First-principles data

1. bare Si(001)-2×1, band of the antisymmetric Ge-H stretch of GeH3 bonded to Ge (2 modes per cell) at the reacting site after the step GeH4(g) → GeH3* + H* (at neighbouring atoms of two dimers in one row (bare Si and bare Ge)), 2.4 nm² cell: DFT-PBEsol (remark: the product may have lower forms) harmonic wavenumber (intensity-weighted mean) 2099 cm-1
2. monoclinic gallium oxide, H$_{\mathrm{i}}$-O$_{\mathrm{i}}$ complex, charge +1, at a 3-fold site of O, C1 symmetry, local vibrational mode: the highest of 4, mainly a stretch of O-H: DFT (r2SCAN) (remark: rough, as the stretch pulls hard on its neighbours) harmonic wavenumber 2848 cm-1, harmonic wavenumber (80-site cell, one k-point) 2827 cm-1, harmonic wavenumber (D in place of the defect's H) 2078 cm-1, harmonic wavenumber (¹⁸O in place of ¹⁶O at an O 1.01 Å from the defect's H) 2838 cm-1
3. alpha-quartz SiO2 (space group P3221), P on Si's site next to interstitial H, charge 0, C1 symmetry, local vibrational mode: the 2nd highest of 6, a bend or wag of H across its bond to P: HSE06 at r²SCAN's lattice harmonic wavenumber 1421 cm-1
4. hydroxylated α-Al$_2$O$_3$(0001) (15.3 bridging OH/nm²), band of the bend of OH bonded to two Al (the 2nd highest in wavenumber of 3 such; one mode per cell) at the reacting site before the step O-H* + MoOCl4 → O-MoOCl3* + HCl, 1.4 nm² cell: r²SCAN+rVV10 (remark: such values missed their lab check in r2SCAN+rVV10; less sure, as it couples to atoms that were held) harmonic wavenumber 807 cm-1, harmonic wavenumber with D in place of H 636 cm-1
5. monoclinic hafnium oxide (space group #14), point defect Si$_{\mathrm{Hf}}$, charge 0, C1 symmetry, local vibrational mode: the highest of 2, mainly a stretch of O-Si: RPBE at r²SCAN's lattice (remark: its lab check passed, but had no case like this) harmonic wavenumber 913 cm-1
6. β-silicon nitride (space group #176), Al$_{\mathrm{Si}}$-C$_{\mathrm{Si}}$ complex, charge 0, C1 symmetry, local vibrational mode: the 2nd highest of 3: HSE06 at r²SCAN's lattice harmonic wavenumber 1260 cm-1
7. disilicon dinitride oxide (space group #36), N$_{\mathrm{O}}$-O$_{\mathrm{N}}$ complex, charge 0, C1 symmetry, local vibrational mode: the 2nd highest of 2, in a phonon gap: RPBE at r²SCAN's lattice (remark: its lab check passed, but had no case like this; may lie within the host's longitudinal optical band) harmonic wavenumber 792 cm-1
8. ordered Hf$_{0.5}$Zr$_{0.5}$O$_2$ (space group #7), C$_{\mathrm{O}}$-C$_{\mathrm{O}}$ complex, polar orthorhombic phase, Hf and Zr in alternate (001) planes, charge +2, at a 3-fold site of O, C1 symmetry, local vibrational mode: the only one, mainly a stretch of C-C: PBEsol at r²SCAN's lattice (remark: its lab check passed, but had no case like this) harmonic wavenumber 1843 cm-1
9. zincblende gallium arsenide, point defect H$_{\mathrm{i}}$, charge +1, C3v symmetry, local vibrational mode: the highest of 2, mainly a stretch of As-H: PBEsol at r²SCAN's lattice (remark: rough, as the stretch pulls hard on its neighbours) harmonic wavenumber (64-site cell, one k-point) 2001 cm-1
10. 4H-SiC(0001) passivated with one OH group per surface silicon, gain peak (mostly the O-H stretch of hydrogen-bonded OH bonded to Si) in the infrared difference spectrum (after less before, reacting groups only, field normal to the surface, 20 cm-1 line width) of the step O-H* + SiMe3(NMe2) → O-SiMe3* + HNMe2, 1.0 nm² cell: r²SCAN+rVV10 (remark: an idealized termination; the product may have lower forms) harmonic wavenumber 3739 cm-1
11. gaseous SnBr2⁺, doublet, cation of: tin dibromide: ωB97X-D3(BJ) harmonic wavenumber (mode 1 of 3 in ascending order) 68 cm-1, harmonic wavenumber (mode 2 of 3 in ascending order) 259 cm-1, harmonic wavenumber (mode 3 of 3 in ascending order) 304 cm-1
12. zincblende ZnS(110) surface with one H$_2$S adsorbed per surface Zn atom and 1/3 of the molecules dissociated to SH + H, band of the S-H stretch of SH2 bonded to Zn (the 2nd highest in wavenumber of 6 such; 3 modes per cell), 1.2 nm² cell: rev-vdW-DF2 harmonic wavenumber (intensity-weighted mean) 2329 cm-1
13. Si$_{0.5}$Ge$_{0.5}$(100)-(2×1):H (one H bonded to each dimer atom), band of the bend of GeH bonded to Ge and two Si (2 modes per cell) at the reacting site after the step Si-H* + Hf(NMe2)4 → Si-Hf(NMe2)3* + HNMe2, 1.2 nm² cell: DFT-PBEsol (remark: one random arrangement of the alloy; the product may have lower forms) harmonic wavenumber (intensity-weighted mean) 532 cm-1
14. Pt(111), with a quarter layer of O in fcc hollows (2×2), band of the symmetric Pt-O stretch of O bonded to three Pt (4 modes per cell), 1.1 nm² cell: r²SCAN+rVV10 (remark: such values missed their lab check in r2SCAN+rVV10) harmonic wavenumber (intensity-weighted mean) 503 cm-1
15. otherwise H-saturated Ge(110) surface, band of the Si-C stretch of CH3 bonded to Si (mixed with the wag of SiH2 bonded to C and Ge; one mode per cell) at the reacting site after the step SiH3CH3(g) → SiH2CH3* + H* (at two bonded surface atoms (bare Ge and bare Ge)), 1.4 nm² cell: rev-vdW-DF2 (remark: the product may have lower forms) harmonic wavenumber 684 cm-1
16. 2H-MoS2 (space group P63/mmc), O on S's site next to a vacancy of S, 2H polytype, at the measured lattice, charge 0, C3v symmetry, local vibrational mode: the 2nd highest of 2, 2-fold degenerate: DFT (r2SCAN) (remark: may lie within the host's longitudinal optical band) harmonic wavenumber 502 cm-1
17. hydrogen-terminated diamond (111) surface with one H on each surface C, band of the rock of CH3 bonded to Si (the lower in wavenumber of 2 such; 2 modes per cell) at the reacting site after the step C-H* + SiMe3(NMe2) → C-SiMe3* + HNMe2, 0.9 nm² cell: rev-vdW-DF2 (remark: the product may have lower forms) harmonic wavenumber (intensity-weighted mean) 759 cm-1
18. hydroxylated monoclinic ZrO2(-111), with 4.5 bridging OH per nm², band of the O-H stretch of OH bonded to two Zr (4 modes per cell) at the reacting site before the step O-H* + MoO2Cl2 → O-MoO2Cl* + HCl, 1.3 nm² cell: rev-vdW-DF2 (remark: such values missed their lab check in r2SCAN+rVV10) harmonic wavenumber (intensity-weighted mean) 3644 cm-1
19. wurtzite gallium nitride (space group #186), As$_{\mathrm{N}}$-P$_{\mathrm{N}}$ complex, charge +2, C1 symmetry, local vibrational mode: the 2nd highest of 2, in a phonon gap: RPBE at r²SCAN's lattice (remark: its lab check passed, but had no case like this) harmonic wavenumber 443 cm-1
20. InGaZnO4 (space group P2/m), Li on Zn's site next to N on O's site, Ga and Zn ordered in rows, charge +3, C1 symmetry, local vibrational mode: the 2nd highest of 3 found about its light atoms, an asymmetric O-N-O stretch: HSE06 at r²SCAN's lattice (remark: its lab check passed, but had no case like this; further local modes may be missing) harmonic wavenumber 956 cm-1
21. 2H-WSe2 (space group P63/mmc), P on Se's site next to interstitial H, 2H polytype, at the measured lattice, charge 0, C3v symmetry, local vibrational mode: the 3rd highest of 4: DFT-PBEsol harmonic wavenumber 399 cm-1